First-principles data

Q: What does r²SCAN with a full core hole give for an O atom (of a hydroxyl; neighbours Zn at 1.97 Å (which has 4 O), In at 2.12 Å (6 O); H at 0.971 Å; 0.97 Å from the defect) at interstitial H (charge +1; as a hydroxyl; nearest metals Zn at 2.4 Å, In at 2.7 Å, Zn at 2.9 Å, Ga at 3.0 Å and Zn at 3.0 Å) in a-InGaZnO₄ cooled at a rate of 3 × 10¹² K/s (remark: such values missed their lab check; a learned potential made the glass; includes a lasting rearrangement of the glass)?
A: The O K-edge absorption onset shift relative to the same atom without the defect is 1.54 eV and the defect-induced shift of the same atom's O K-edge absorption centroid is 0.83 eV.

Task: estimate the r²SCAN with half a core hole result for an O atom (of a hydroxyl; neighbours Zn at 2.02 Å (which has 5 O), Zn at 2.19 Å (4 O), In at 2.21 Å (5 O); H at 0.978 Å; 0.98 Å from the defect) at interstitial H (charge +1; as a hydroxyl; nearest metals Zn at 2.3 Å, Ga at 2.5 Å, In at 2.7 Å, Zn at 2.8 Å and Ga at 3.0 Å) in In-Ga-Zn oxide (amorphous, 1:2:1 metal atomic ratio) (remark: such values missed their lab check; a learned potential made the glass; includes a lasting rearrangement of the glass).
Answer: O K-edge absorption onset shift relative to the same atom without the defect 1.98 eV and defect-induced shift of the same atom's O K-edge absorption centroid 1.21 eV